* α-In2Se3-type monolayer of Al2SSe2 (S-Al-Se-Al-Se from the bottom), the polar form is the one with its fourfold metal below, uniform polarization reversal at fixed lattice: r²SCAN (remark: not checked against measurements) switching barrier from the polar form 163.11 meV per 5-atom cell, switching barrier back from the reversed form 107.43 meV per 5-atom cell
* Si, Al-Pt pair (Al_Si–Pt_Si), net spin 1 μB at charge 0 and 0 μB at charge -1: r²SCAN (remark: the spin is unsure) ΔQ in the one-dimensional configuration coordinate diagram (0/-1) 2.39 amu^½ Å, maximum displacement of any atom between the q = 0 and q = -1 geometries 0.13 Å
* 4H-SiC, Ga-Mg pair (Ga_Si–Mg_Si), 4H polytype, charge -1, spin 1, on the hexagonal site of Si and the quasi-cubic site of Si, about C1 symmetry: PBEsol on HSE06 geometries (remark: the ground state is unsure) summed spin population Σρ(C) 1.77 electrons, summed spin population Σρ(Ga) 0.01 electrons, summed spin population Σρ(Mg) 0.09 electrons, summed spin population Σρ(Si) 0.13 electrons
* H-terminated Ge(100)-(2×1) (one H per dimer atom), etch step (*Ge)GeBr3 → *GeBr + GeBr2(g) (GeBr2 leaving; once the site has reacted with 2 HBr), 1.28 nm² cell: RPBE//r²SCAN+rVV10 (remark: r2SCAN+rVV10 missed its lab check on barriers; the saddle covers only part of the step) reaction barrier height 0.56 eV, effective activation energy Ea,eff (largest rise from any state to any subsequent state, desorption included) 0.56 eV
* reaction HCOOH* → HCO* + OH* on Ru(0001) precovered with 1.3 hfac per nm², 1.59 nm² cell, hfac: hexafluoroacetylacetonate: rev-vdW-DF2 (remark: this method missed its lab check on clean surfaces' barriers; any barrier to entering the layer is left out) TS energy vs. gas-phase reactant -0.74 eV
* glassy SiO2 of low density, reaction Si-O + NH3 → Si-NH2 + H-O of one molecule with one Si-O bond, at one 1.61 Å bond picked as typical, with the attacked Si bonded to 4 O, and the leaving O to 2 Si at an angle of 146° to the bond: r²SCAN+rVV10 (remark: the glass is a bond-switching model) zero-point vibrational energy correction to the reaction energy (isolated molecule and bare glass as reactants) 0.08 eV
* SnO2 model cluster Sn(OH)F2-OSn(OH)3 at the first transition state of its tin–oxygen bond cleavage by H3PO4 in aqueous medium, 3 further explicit waters, etchant at 1 mol/L, a path on which the metal first binds the new group; at this point: Sn-O forms: ωB97M-V/SMD//B3LYP-D4 WBI of the Sn–O bond to the leaving group 0.48, IAO-derived charge of the tin center 2.05 e, leaving-oxygen IAO charge -0.83 e, WBI(Sn–O, forming) 0.07
* non-crystalline In-Ga oxide of metal composition In:Ga = 1:2, O atom (of a hydroxyl; neighbours In at 2.13 Å (which has 6 O), In at 2.17 Å (6 O); H at 0.980 Å; 0.98 Å from the defect) at interstitial H (charge +1; as a hydroxyl; nearest metals Ga at 2.4 Å, In at 2.5 Å, Ga at 2.6 Å, In at 2.7 Å and Ga at 2.8 Å): r²SCAN with half a core hole (remark: such values missed their lab check; a learned potential made the glass) O K-edge XAS onset shift vs. the same atom in the defect-free structure 1.78 eV, O K-edge absorption centroid shift relative to the same atom without the defect 1.51 eV
* clean MgO(100) surface, ordered monolayer of the thiol C6H6S (R-SH → RS* + H*, R = phenyl, H* on a surface anion), 3.79 molecules per nm², 2 per cell: rev-vdW-DF2 (remark: not checked against measurements; protons moved, so the layer isn't quite the equation's product) reaction energy per molecule relative to the uncoated surface and gas-phase molecules (negative = favorable) -0.85 eV, ΔE_rxn per unit area (vs uncoated surface + gas, negative if exothermic) -3.2 eV/nm²
* non-crystalline In-Zn oxide of metal composition In:Zn = 1:2, H atom (neighbours Zn at 1.62 Å (which has 3 O), In at 2.12 Å (4 O); nearest O at 2.73 and 2.83 Å) at an O vacancy holding two H (charge 0; as two H on metals; the missing O was bonded to 2 In and 2 Zn; nearest metals Zn at 1.9 Å, In at 2.4 Å, Zn at 2.6 Å, In at 2.8 Å and Zn at 3.0 Å): HSE06 on r²SCAN geometries (remark: such values missed their lab check, which had only other elements; a learned potential made the glass) ²H quadrupolar coupling constant (C_Q) 0.050 MHz, asymmetry ηQ of the quadrupole coupling tensor 0.52
* zinc-blende GaP (F-43m), Mg on Ga's site next to a vacancy of P, charge -1, spin 1/2, about Cs symmetry, nucleus: Ga with 3 P at 2.38 to 2.46 Å, 3.62 Å from the atom with the most spin, mean of 2 alike: DD-PBE0 on HSE06 geometries (remark: the isotropic part lacks core polarization) Fermi contact term for ⁶⁹Ga 343 MHz, dipolar hyperfine coupling T(⁶⁹Ga) (A∥ = A_iso + 2T) 10.2 MHz
* gas-phase reaction VI2 → VI + I: a collision-limit estimate on CCSD(T)//PBE0-D3(BJ) (remark: not checked against measurements; the program warned about an electronic state; a large T1 diagnostic) upper-limit estimate of log10(k∞ / s⁻¹) at T = 200 °C -20.7, upper-limit estimate of log10(k∞ / s⁻¹) at T = 300 °C -14.2, upper-limit estimate of log10(k∞ / s⁻¹) at T = 400 °C -9.6